Computed values

Calculations on Cu on Ti's site in anatase TiO2 [I41/amd] (charge -2, spin 1/2, about C2v symmetry, nucleus: O with 2 Ti at 1.86 to 1.93 Å and 1 Cu at 1.96 Å, 1.96 Å from the atom with the most spin, mean of 2 alike) with HSE06 yield a p-projected spin magnetization within the atom's PAW sphere of 0.036 electrons.
With HSE06, we obtain for an O vacancy with 2 neighboring O replaced by 2 N, near the a-Al2O3/a-InGaZnO4 interface (at a depth of 0.6 Å in amorphous Al2O3 from interface 1) (remark: one site in one model) a net spin magnetic moment in charge state +1 of 1 Bohr magnetons and a Hirshfeld spin moment of the N atom carrying the most spin, charge state +1 of 0.84 Bohr magnetons.
With PBEsol, we obtain for a rutile cell of 8 TiO2 formula units in which hafnium replaces 1 of the titanium atoms ((110) film at +2% biaxial strain, space group Cm, the ideal rutile cell's axes a ≤ b, single domain at 0 K and fixed strain) (remark: the same calculation in r2SCAN+rVV10 missed its lab check; functionals disagree on whether it's polar; for one orientation of the dopants; the cell is polar, so this may be a frozen ferroelectric's response; undoped rutile TiO2 comes out much too soft) a static relative permittivity εr (lowest principal value) of 95.9, an intermediate principal value of the static permittivity tensor of 97.1 and a largest eigenvalue of the static dielectric tensor of 285.
Calculations on an O atom (bonded to 1 In and 2 Ga; 2.79 Å from the defect) at an O vacancy (charge +2; the missing O was bonded to 2 Ga and 1 Zn; nearest metals Zn at 2.8 Å, Ga at 3.0 Å, Ga at 3.1 Å, Ga at 3.1 Å and Zn at 3.1 Å) in amorphous InGaZnO4 of low density (5.24 g/cm³) with r²SCAN (remark: not checked against measurements; a learned potential made the glass; includes a lasting rearrangement of the glass; without the cell's charged background, about 0.2 eV higher per unit of positive charge; with the core hole its sign may differ) yield an initial-state ΔBE(O 1s) vs. the O mean in the defect-free film of 0.35 eV and a defect-induced initial-state shift in the O 1s binding energy of the same atom of -0.19 eV.
With RPBE//r2SCAN+rVV10, we obtain for the reaction H* + H* → H2(g) (recombinative desorption) with one atom from each of two neighbouring top atoms that aren't dimerised (GeH-H and GeH-H) on Ge(001) surface with a 2×1 surface unit cell and H termination (periodic surface cell, 2.56 nm²) (remark: r2SCAN+rVV10 missed its lab check on barriers; a lower path may exist) an activation energy of 1.84 eV and an energy barrier of the reverse surface reaction, from adsorbed products of 2.15 eV.
Calculations on the etch step SF4(g) → F (on 1 Hf) + SF3 (on 2 Hf and 1 O) (SF4 breaking its S-F bond) on clean m-HfO2(-111) (1.31 nm^2 surface supercell) with ωB97M-V//r2SCAN+rVV10 (remark: not checked against measurements) yield a reaction energy from the separated reactants to the product of -2.91 eV.
With scalar-relativistic r2SCAN, we obtain for a neutral Mo atom interacting with a neutral Cs atom in vacuum (lowest-energy electronic solution found) an energy of the next electron configuration found above the lowest at 2 Å separation of 0.19 eV, an energy of the next electron configuration found above the lowest at 2.2 Å separation of 0.27 eV, an energy of the next electron configuration found above the lowest at 2.4 Å separation of 0.28 eV, an energy of the next electron configuration found above the lowest at 2.6 Å separation of 0.42 eV, an energy of the next electron configuration found above the lowest at 2.8 Å separation of 0.66 eV and an energy of the next electron configuration found above the lowest at 3 Å separation of 0.63 eV.
Calculations on the recoil ejection of Re from the surface of clean (0001) surface of rhenium (E_recoil = 11.34 eV, directed along the outward normal, on the topmost Re (9 Re–Re bonds to the slab), A_cell = 0.79 nm², T = 0 K, single run) with r2SCAN molecular dynamics yield a Re rise (t = 167.72 fs) of 3.55 angstrom, a Re rise (t = 215.72 fs) of 4.03 angstrom and a Re rise (t = 275.72 fs) of 4.53 angstrom.
Calculations on the gas-phase reaction Ru(C2H5)Cp(CO)2 + Si(NH2)4 → Ru(NH2)Cp(CO)2 + Si(NH2)3(CH2CH3) (second reactant: a molecular model of an amino group; surface modeled: silicon nitride) with transition-state theory with Eckart tunneling on PW6B95-D3(BJ)//ωB97X-D3(BJ) (remark: not checked against measurements; another of the model's groups binds in the highest saddle, which may lie too low; part of the path wasn't followed, so the barrier may be higher) yield a log₁₀ of the rate coefficient in cm³ molecule⁻¹ s⁻¹ at 100 °C in the high-pressure limit of -46.8, a log₁₀ of the rate coefficient in cm³ molecule⁻¹ s⁻¹ at 200 °C in the high-pressure limit of -40.5, a log₁₀ of the rate coefficient in cm³ molecule⁻¹ s⁻¹ at 300 °C in the high-pressure limit of -36.5 and a log₁₀ of the rate coefficient in cm³ molecule⁻¹ s⁻¹ at 400 °C in the high-pressure limit of -33.6.
With scalar-relativistic r2SCAN, we obtain for an isolated pair of neutral Se and Rh atoms (lowest electronic state found, spin-unrestricted) a Nα − Nβ at R = 0.8 Å of 1, a Nα − Nβ at R = 0.9 Å of 1, a Nα − Nβ at R = 1 Å of 3, a Nα − Nβ at R = 1.1 Å of 3, a Nα − Nβ at R = 1.2 Å of 3 and a Nα − Nβ at R = 1.3 Å of 3.
With LAK on r2SCAN geometries, we obtain for an In atom (bonded to 4 O; to 6 O without the defect; 2.68 Å from the defect) at an O vacancy (charge +2; the missing O was bonded to 2 In and 1 Ga; nearest metals In at 2.2 Å, Ga at 2.7 Å, Zn at 2.7 Å, In at 2.7 Å and Zn at 3.0 Å) in amorphous indium gallium zinc oxide with an atomic ratio of In:Ga:Zn = 2:1:1 (remark: such values missed their lab check, which had only other elements; a learned potential made the glass) a C_Q (e²qQ/h) of ¹¹⁵In of 261 MHz.
With scalar-relativistic ωB97M-V, we obtain for an isolated pair of neutral V and Pd atoms (lowest electronic state found, relative to the separate atoms) (remark: not checked against measurements) an interaction potential at an internuclear distance of 0.25 Å of 10804.1 eV, an interaction potential at an internuclear distance of 0.3 Å of 7050.9 eV, an interaction potential at an internuclear distance of 0.35 Å of 4728.3 eV, an interaction potential at an internuclear distance of 0.4 Å of 3303.3 eV, an interaction potential at an internuclear distance of 0.45 Å of 2374.5 eV and an interaction potential at an internuclear distance of 0.5 Å of 1751.1 eV.
With HSE06 on r2SCAN+rVV10 geometries, we obtain for a free-standing (001) film of 6 cation layers cut from monoclinic (P21/c) Hf0.5Zr0.5O2 (Hf and Zr in alternate planes, with 1 × (O added as a peroxide) on each face per 27 Å² cell) (remark: not checked against measurements) an E_surf (mean of both faces, relative to the crystal and free O2 at 0 K) of 1.69 J/m2, an E_form from bulk monoclinic P21/c and free molecular O2 at 0 K of 467.3 meV per cation, a parent bulk phase energy with the monoclinic (P21/c) bulk set to zero of 0.1 meV per cation, a reaction energy per O added to the bare film as a peroxide from O2 (negative if favourable) of 0.245 eV, an unsigned vacuum potential jump ΔV_vac between opposite faces of 0.34 eV and an ionization potential change ΔI compared with the bare slab (bulk valence band top to vacuum level, both faces averaged) of 0.06 eV.
With ωB97M-V/SMD//B3LYP-D4 with 12 explicit outer waters, we obtain for aqueous C4H14N3⁺ (singlet, protonated at amine N; ligand, in any protonation state: diethylenetriamine) an average net IAO charge on all outer waters combined of -0.11 e.
With ωB97M-V//ωB97X-D3(BJ), we obtain for the gas-phase dissociation MoCl(OH)⁻ → Mo(OH)⁻ + Cl (remark: not checked against measurements) an energy of dissociation at 0 K of 4.96 eV.
With transition-state theory on optB88-vdW//r2SCAN+rVV10, we obtain for the reaction MoF6 → MoF5* + F* at a full inhibitor layer of bis(dimethylamino)dimethylsilane (bound by SiMe2(NMe2)2 → SiC4H12N* + C2H6N*; 1.3 per nm²) on bare W(110) (1.48 nm² cell, gas at 10 Pa) (remark: not checked against measurements; an unconfirmed saddle; other bonds change too; the inhibitors move aside, over an unknown barrier; with estimated vibrations) a lg(k/s⁻¹) for the reaction starting from the adsorbed state, 400 °C of 12.4.
With dielectric-dependent range-separated hybrid r2SCAN, we obtain for 1T-PtSe2 (monolayer, free-standing), defect: Pt adatom (remark: such values missed their lab check) a (0/+1) donor level above the valence band of 0.67 eV, a (0/+1) donor level below the conduction band of 1.80 eV, a (+1/0) transition level referenced to vacuum of -5.77 eV, a (−1/0) acceptor level above the valence band of 2.05 eV, a (−1/0) acceptor level below the conduction band of 0.42 eV and a (0/-1) transition level referenced to vacuum of -4.39 eV.
With r2SCAN on r2SCAN+rVV10 geometries, we obtain for the reaction Si-N + NH3 → Si-NH2 + H-N of one molecule with one Si-N bond in hydrogenated silicon nitride glass (SiN:H, H atomic fraction 20%) represented by Si44N62H26 (single typical site: bond length 1.71 Å, Si under attack with 4 N neighbors, departing N with 3 Si neighbors and angles to the bond of 111° and 131°) (remark: the same calculation in r2SCAN+rVV10 missed its lab check on reaction energies; the glass is a bond-switching model; other bonds change too; the attacked bond doesn't fully break) an energy of reaction from the separated gas molecule and glass, negative when energetically favored of 2.56 eV.
Calculations on ScAu4 [I4/m] (at the r2SCAN equilibrium geometry) with PBEsol + Boltzmann transport with a constant mean free path (remark: not checked against measurements) yield a [ρ(B) − ρ(0)]/ρ(0) (orbital, B ⊥ J, mean of three axes, Bλ = 100 T nm) of 1.1 %, a [ρ(B) − ρ(0)]/ρ(0) (orbital, B ⊥ J, mean of three axes, Bλ = 1000 T nm) of 30 %, an orbital Δρ/ρ (B ∥ I, three-axis average, Bℓ = 100 T nm) of 0.71 % and an orbital Δρ/ρ (B ∥ I, three-axis average, Bℓ = 1000 T nm) of 17 %.
Calculations on the reaction Y(Me2amd)* + 2 F* → Y vacancy + YF2(Me2amd)(g) (Me2amd = N,N'-dimethylacetamidinate) at a top Y atom (originally bonded to 8 F) on YF3(010) (1.66 nm² cell) with r2SCAN+rVV10 (remark: not checked against measurements) yield an etch product desorption energy of 5.89 eV.
With HSE06 ΔSCF on r2SCAN+rVV10 geometries, we obtain for a C atom (bonded to 2 H, N and C; one of 4 alike) of gaseous tetrakis(ethylmethylamido)hafnium (Hf(NEtMe)4) (isolated molecular species) (remark: its lab check passed, but lacked some of these elements) a C 1s core ionization energy (vacuum-level reference, calibrated using one measured peak) of 290.86 eV and a XPS chemical shift of C 1s vs. C bonded to 4 H in CH4(g) of 0.02 eV.
With r2SCAN-D4//ωB97X-D3(BJ), we obtain for the gas-phase dissociative ionization e⁻ + Zn(OH)(dmap) → Zn(dmap) + OH⁺ + 2 e⁻ (dmap: 1-dimethylamino-2-propoxo) (remark: not checked against measurements) a minimum energy thermochemically required for the reaction at 0 K of 17.19 eV.
With r2SCAN + Boltzmann transport with a constant relaxation time, we obtain for ScNi2Si2 [I4/mmm] (at the r2SCAN equilibrium geometry) (remark: this method missed its lab check on Hall coefficients for a constant mean free path) an ordinary low-field Hall coefficient RH for B ∥ a at 295 K (negative for electrons) of 1.29 ×10⁻¹⁰ m³/C, a low-field ordinary Hall coefficient RH at 295 K for B ∥ c of -1.06 ×10⁻¹⁰ m³/C and a directionally averaged low-field Hall coefficient R0 at T = 295 K of 0.506 ×10⁻¹⁰ m³/C.
Calculations on wurtzite Al0.67Sc0.33N with La on 8.33% of the cation sites ((0001) film at -1% biaxial strain, one quasi-random Al28Sc16La4N48 cell, single domain) with r2SCAN+rVV10 yield a clamped-ion piezoelectric stress constant e33 of -0.62 C m⁻², an internal-strain part of the piezoelectric stress constant e33 of 2.79 C m⁻² and a frozen-ion elastic constant C33 of 358 GPa.